DFT results

KRhF₆ in No. 148
functional: DFT (r2SCAN)
largest atomic moment: 1.00 μB
magnetisation: 0.00 T

cubic Ca₂Sn in No. 225
functional: r²SCAN with spin-orbit coupling
spin splitting at the valence edge in r2SCAN: 0.000 meV
Rashba coefficient of the valence edge in r2SCAN: 0.00 eV Å
spin splitting at the conduction edge in r2SCAN: 0.000 meV
Rashba coefficient of the conduction edge in r2SCAN: 0.00 eV Å
valley splitting of the valence edge in r2SCAN: 0.000 meV